Computed values

With ωB97X-D3(BJ), we obtain for gaseous Ta(O)Me⁺ (doublet, cation of: methyloxotantalum) a q$_{Hirshfeld}$(Ta) of 1.18 e, a q$_{Hirshfeld}$(O) of -0.25 e, a sum of Hirshfeld atomic charges over the CH3 ligand of 0.07 e, a Hirshfeld spin population ρ$_{spin}$(Ta) of 1.00, a Hirshfeld spin population ρ$_{spin}$(O) of -0.02 and a Hirshfeld spin population on the methyl ligand of 0.02.

With ωB97X-D3(BJ), we obtain for gaseous Ta(NEt2)2 (name: bis(diethylamido)tantalum) a q$_{Hirshfeld}$(Ta) of 0.16 e, a Hirshfeld charge on each diethylamido ligand of -0.08 e, a Hirshfeld spin population ρ$_{spin}$(Ta) of 0.96 and a Hirshfeld spin population on each diethylamido ligand of 0.02.

Calculations on gaseous Ta(NEt)Cl3 (name: trichloro(ethylimido)tantalum) with ωB97X-D3(BJ) yield a q$_{Hirshfeld}$(Ta) of 0.63 e, a Hirshfeld charge on the ethylimido ligand of -0.18 e and a Hirshfeld (stockholder) charge of each Cl atom of -0.15 e.

With ωB97X-D3(BJ), we obtain for gaseous TaCl2Br (name: bromodichlorotantalum) (remark: a ground state's spin is unsure) a q$_{Hirshfeld}$(Ta) of 0.45 e, a Hirshfeld (stockholder) charge of each Cl atom of -0.14 e, a q$_{Hirshfeld}$(Br) of -0.17 e, a Hirshfeld spin population ρ$_{spin}$(Ta) of 1.81, a Hirshfeld atomic spin population of each Cl of 0.04 and a Hirshfeld spin population ρ$_{spin}$(Br) of 0.12.

With ωB97X-D3(BJ), we obtain for gaseous TaF(OH)⁺ (triplet, cation of: fluoro(hydroxo)tantalum) a q$_{Hirshfeld}$(Ta) of 1.13 e, a q$_{Hirshfeld}$(F) of -0.15 e, a charge on the hydroxy group from Hirshfeld population analysis of 0.02 e, a Hirshfeld spin population ρ$_{spin}$(Ta) of 1.95, a Hirshfeld spin population ρ$_{spin}$(F) of 0.03 and a Hirshfeld ρ$_s$(OH ligand) of 0.02.

Calculations on gaseous TaF5(NCMe)⁺ (doublet, rearranged, cation of: (acetonitrile)pentafluorotantalum) with ωB97X-D3(BJ) yield a q$_{Hirshfeld}$(Ta) of 1.18 e, a lowest net atomic charge on F from Hirshfeld population analysis of -0.13 e, a maximum Hirshfeld atomic charge q$_{max}$(F) of 0.00 e, a Hirshfeld spin population ρ$_{spin}$(Ta) of 0.01, a lowest integrated spin density on a single F atom (Hirshfeld partitioning) of 0.00 and a highest Hirshfeld spin population among the fluorine atoms of 0.09.

Calculations on gaseous Ta(NtBu)(NEtMe)3 (name: (tert-butylimido)tris(ethylmethylamido)tantalum (TBTEMT)) with ωB97X-D3(BJ) yield a q$_{Hirshfeld}$(Ta) of 0.66 e, a total Hirshfeld charge of the NC(CH₃)₃ imido fragment of -0.30 e, a least positive Hirshfeld charge on one ethylmethylamido ligand of -0.14 e and a most positive Hirshfeld charge on one ethylmethylamido ligand of -0.09 e.

With ωB97X-D3(BJ), we obtain for gaseous Ta(O)H(OiPr)2⁺ (doublet, rearranged, cation of: hydridodiisopropoxooxotantalum) a q$_{Hirshfeld}$(Ta) of 0.95 e and a Hirshfeld spin population ρ$_{spin}$(Ta) of 0.98.

Calculations on gaseous TaCl4(acac)⁻ (doublet, anion of: (acetylacetonato)tetrachlorotantalum) with ωB97X-D3(BJ) yield a q$_{Hirshfeld}$(Ta) of 0.58 e, a lowest net atomic charge on Cl from Hirshfeld population analysis of -0.30 e, a maximum Hirshfeld atomic charge q$_{max}$(Cl) of -0.29 e, a Hirshfeld fragment charge q(acac) of -0.39 e, a Hirshfeld spin population ρ$_{spin}$(Ta) of 0.28 and a lowest integrated spin density on a single Cl atom (Hirshfeld partitioning) of 0.01.

With ωB97X-D3(BJ), we obtain for gaseous Ta(NtBu)F2⁺ (singlet, cation of: (tert-butylimido)difluorotantalum) a q$_{Hirshfeld}$(Ta) of 1.26 e, a total Hirshfeld charge of the NC(CH₃)₃ imido fragment of 0.06 e and a Hirshfeld (stockholder) charge of each F atom of -0.16 e.